With r²SCAN, we obtain for an O atom (bonded to 1 In, 1 Ga and 2 Zn; 3.80 Å from the defect) at an O vacancy (charge 0; the missing O was bonded to 1 In, 1 Ga and 2 Zn; nearest metals Zn at 1.8 Å, Ga at 1.9 Å, In at 2.0 Å, Zn at 2.5 Å and Zn at 3.7 Å) in melt-quenched amorphous InGaZnO4 (quench rate 270 K/ps) (remark: such values missed their lab check; a learned potential made the glass) a C_Q(¹⁷O) of -2.32 MHz and an asymmetry η_Q of the quadrupole coupling tensor of 0.73.